DFT results

According to HISS, Si on Al's site near the interface of amorphous Al2O3 on amorphous InGaZn4O7 (2.0 Å into the amorphous Al2O3 from interface 1, at a site bonded to 4 O) (remark: one site in one model; shallow levels aren't counted) has an equilibrium charge state over the entire bandgap of amorphous InGaZn4O7 of 1 e.